1. Ge(100)(2×1) with two Cl atoms per dimer (one on each Ge), etch step (*Ge)2GeCl2 + HF(g) → (*Ge)GeCl2F + *GeH (HF breaking the Ge-Ge back bond; once the site has reacted with 1 Cl2), supercell cross-section 1.28 nm²: transition-state theory on r2SCAN+rVV10 (remark: this method missed its lab check on barriers; includes the strain of a crowded layer) log10 of the reaction rate per free site in s⁻¹ from the gas phase at 1 Torr and 25 °C -7.1, log10 of the reaction rate per free site in s⁻¹ from the gas phase at 1 Torr and 250 °C -2.3, log10 of the reaction rate per free site in s⁻¹ from the gas phase at 1 Torr and 600 °C 0.3, log10 of the forward rate constant (s⁻¹) at 25 °C, starting from the adsorbed reactant -3.2, log10 of the forward rate constant (s⁻¹) at 250 °C, starting from the adsorbed reactant 4.1, log10 of the forward rate constant (s⁻¹) at 600 °C, starting from the adsorbed reactant 8.1